Computed values

formula & symmetry & system & functional & conduction band minimum below the vacuum level [eV] & experiment \\
\hline
Ta2O5 & Cmmm & (010) surface, 6.6 Å film & PBEsol & 3.85 & Ta2O5 (phase not stated): electron affinity 3.3 eV \\
CuAgBr$_2$ (11$\bar{2}$0) & R3m & thickness t = 8.1 Å & PBEsol & 4.50 & - \\